First-principles data

- am-InGaZnO₄ with a surface OH concentration of 6.9 per nm², C atom (bonded to 3 H and Zn; one of 2 alike) of intact adsorbed ZnMe2, coverage 0.86 per nm²: HSE06 ΔSCF on r2SCAN+rVV10 geometries (remark: not checked against measurements; one small patch, and a learned potential made the glass; the surface is metastable, as it has a lower form) core-level C 1s binding-energy shift (relative to C bonded to 3 H and Zn in gaseous ZnMe2) -1.44 eV
- coincidence interface of Cu(111) with Si-terminated 3C-SiC(111), matched at 13:9 surface cells, rotated by 13.9°, SiC strained by -1.4% and -1.4%: RPBE (remark: the same calculation in r2SCAN missed its lab check; an idealized interface; its electronic or magnetic state is unsure) work of adhesion, Wad 2.64 J/m2
- bare Ru(0001), tetrakis(dimethylamido)hafnium adsorbed on a full inhibitor layer of methanesulfonic acid (bound by MeSO3H → CH3SO3* + ½ H2; 5.7 per nm²), 1.57 nm² cell, gas at 10 Pa: transition-state theory on optB88-vdW//r2SCAN+rVV10 (remark: not checked against measurements; with estimated vibrations) base-10 logarithm of the equilibrium fractional coverage of the intact adsorbate at 250 °C, without reactions -7.8
- Os2Al3 (I4/mmm): TASK (remark: not checked against measurements) ballistic conductance per unit area across the (001) plane 0.219 ×10¹⁵ S/m², ballistic conductance per unit area across the (100) plane 0.530 ×10¹⁵ S/m², ballistic conductance per unit area across the (110) plane 0.554 ×10¹⁵ S/m², ballistic conductance per unit area across the (101) plane 0.521 ×10¹⁵ S/m², ballistic conductance per unit area across the (111) plane 0.550 ×10¹⁵ S/m², direction-averaged specific Sharvin conductance 0.462 ×10¹⁵ S/m²
- gas-phase ligand exchange Pt(CH3)2(cod) + AlCl3 → Pt(CH3)(cod)Cl + Al(CH3)Cl2, cod: 1,5-cyclooctadiene: ωB97X-D3(BJ) length of the first reactant's platinum–carbon bond undergoing reaction 2.06 angstrom, MBO of the reacting Pt–C bond in reactant 1 0.93, Hirshfeld stockholder charge of the first reactant's platinum atom 0.36 e, bond distance d(Al–Cl) (reactant 2, reacting bond) 2.07 angstrom, Mayer bond index for the Al-Cl bond that reacts in the second reactant 1.27, Hirshfeld charge on Al in the second reactant 0.54 e
- reaction Rh(hfac)(CO)2(g) + 2 NH3(g) → Rh(s) + CF3CHO(g) + 2 HCN(g) + 3 CO(g) + 1/2 H2(g) + 3 HF(g), hfac: hexafluoroacetylacetonate: ωB97M(2) with measured sublimation enthalpies (remark: the same calculation in ωB97M-V missed its lab check) enthalpy of reaction at 298 K 3.46 eV
- monoclinic HfO2 (P21/c), interstitial Hf, net spin 1 μB at charge +3 and 0 μB at charge +2: hybrid DFT (HSE06) (remark: such barriers missed their lab check, and real ones can be far lower) height of the crossing point above the initial-state minimum in the configuration coordinate diagram, electron capture at q = +3 0.53 eV, Marcus barrier for electron capture in charge state +3 0.30 eV
- otherwise H-covered diamond(111), reaction CH3* → CH2* + H* (decomposition of an adsorbed fragment; the group's H moves to a surface C atom that is two bonds from its site) at two neighbouring top atoms (C-CH3 and bare C), 0.88 nm² cell: r2SCAN+rVV10 zero-point correction to the activation barrier -0.15 eV, zero-point correction to the reaction energy -0.06 eV
- clean Si(001)-(2×1) with one Sb substituted at the closest like top-layer site that is not bonded to the reaction site, reaction PH3(g) → PH2* + H* (dissociative adsorption) at the two atoms of one dimer (bare Si and bare Si), 2.36 nm² cell: r2SCAN+rVV10 (remark: the adsorbed state is at another site) ZPE contribution to the surface reaction barrier Ea, referenced to the adsorbed reactant -0.09 eV, zero-point correction to E_ads before reaction 0.09 eV
- isolated slab of 2 cation layers cleaved from bulk α-Al₂O₃ (corundum, R3̄c) along the (112̄0) plane, indexed on a 4.8 × 4.8 × 13.0 Å cell, bare: r2SCAN+rVV10 (remark: this method missed its lab check; it may have no barrier to the lower form; only metastable) interlayer relaxation between cation layers 1 and 2 relative to the bulk (numbered from the surface, averaged over both faces) -2.6 %
- the reaction Ni(dmap)* → Ni* + dmap* on Si-terminated NiSi2(111), dmap: 1-dimethylamino-2-propoxide: harmonic transition-state theory on rev-vdW-DF2 (remark: this method missed its lab check on barriers; no saddle was found on the path) 200 °C forward rate constant, log10(k/s⁻¹) 8.5, 300 °C forward rate constant, log10(k/s⁻¹) 9.6, 400 °C forward rate constant, log10(k/s⁻¹) 10.4, base-10 logarithm of the per-site reverse rate constant in s⁻¹ at 300 °C and unit coverages 11.0
- reaction TaF₅* + Si* → TaF₄* + SiF* on Si-terminated TaSi₂(101̄2): optB88-vdW//rev-vdW-DF2 (remark: the same calculation in rev-vdW-DF2 missed its lab check) Ea relative to separately adsorbed reactants 0.72 eV
- α-cristobalite SiO₂(101) with single silanols (one OH per surface Si) at 4.9 per nm², reaction O-Mo(NtBu)2(NMe2)* + NH3 → O-Mo(NtBu)2(NH2)* + HNMe2 (co-reactant's ligand exchange; following O-H* + Mo(NtBu)2(NMe2)2 → O-Mo(NtBu)2(NMe2)* + HNMe2; the grafted Mo is bonded to one O of the surface), 1.63 nm² cell: RPBE//r2SCAN+rVV10 (remark: not checked against measurements) adsorption energy before reaction (negative if bound) -0.31 eV, ΔE_rxn from the separated reactants to the separated products 0.14 eV, E_rxn at the most stable site found (separated products vs. separated reactants) 0.02 eV, ΔE_rxn from the separated reactants to the adsorbed products, prior to desorption 0.69 eV, desorption energy of the gaseous product -0.55 eV
- B out-diffusion at the Pt(111) surface, 2.1 B atoms/nm², from its most stable site up to 2.15 Å deep to that on the surface: rev-vdW-DF2 + harmonic transition-state theory (remark: not checked against measurements) log₁₀[k(200 °C)/s⁻¹] 7.4, log₁₀[k(300 °C)/s⁻¹] 8.3, log₁₀[k(400 °C)/s⁻¹] 9.0
- BN (F-43m), Si on B's site, charge +1: DFT (PBEsol) Si-N bond length (4 nearest N atoms) 1.69 angstrom, Si–N stretching force constant for the 4 nearest N neighbors 24.2 eV/Å²
- amorphous Si₃N₄ with surface densities of 4.3 NH₂ and 4.3 NH per nm², reaction Mo(CO)6 → MoC6O6(NH2)* (in which the surface's Si-N bond parts, with what it took from the surface in brackets) at a full inhibitor layer of methanesulfonic acid (bound by MeSO3H + NH2* → CH3SO3* + NH3; 3.4 per nm²), 1.16 nm² cell: rev-vdW-DF2//r2SCAN+rVV10 (remark: not checked against measurements; its edge-sharing tetrahedra may be unusually reactive; one patch of a glass that a learned potential made; the slab has a lower form) reaction energy before product desorption, relative to the separated reactants 0.60 eV